Calculated properties

* monoclinic Pb5Se4Te (space group C2/m), -0.75% [001] uniaxial strain: HSE06 distance from tellurium to the furthest atom in its first coordination sphere 3.214 angstrom, mean transverse normal strain 0.256 %
* tetragonal intermetallic Fe8In (space group I4/mmm): mBEEF DOS within ~0.2 eV of E_F 0.766 states/eV per atom, spin polarization near the Fermi level -53.40 %, maximum local spin moment 2.740 Bohr magnetons
* tetragonal intermetallic Zn2PtAg (space group P4/mmm): SevenNet-l3i5 (machine-learned potential) (remark: without LO-TO splitting) top zone-centre optical mode 194 1/cm
* Fe4HfSi3 (space group P4/mmm), -3% biaxial strain in the (001) plane: optB88-vdW (remark: doubtful: the average over energy may be far from the value at the Fermi level itself, and can even change the other way) DOS within ~0.2 eV of E_F 0.364 states/eV per atom